Task: estimate the LAK + Landauer transport result for Cl at the Σ7 (321)[-111] symmetric tilt grain boundary in bcc Mo (interstitial, 2.69 solute atoms per nm²) (remark: the same calculation in r2SCAN missed its lab check on pure metals' clean boundaries; may not be converged).
Answer: specific resistance added to the clean boundary's 0.383 fΩ m², specific resistance 1.19 fΩ m², mean electron reflection probability 57.6 % and Landauer conductance per area 0.4856 ×10¹⁵ S/m²